Computed values

At the PBEsol on r²SCAN+rVV10 geometries level, perovskite KNbO3 ((001) film at -2% biaxial strain, space group P4mm, pseudocubic axes a ≤ b) (remark: not checked against measurements) shows an average BEC of O along a of -3.37 e, a mean O BEC along b of -3.37 e and an average c-axis Born charge of oxygen of -2.53 e.